We ran r2SCAN meta-GGA on the (110) surface of Heusler HfNi₂Al (space group Fm3̄m) (6.4 Å thick film) (remark: doubtful: it includes the strain energy of another functional's geometry) and found that its E_surf is 1.92 J/m².

We ran r2SCAN meta-GGA on the (110) surface of LaAgInGa (space group F-43m) (12.6 Å film) and found that its E_surf is 0.70 J/m².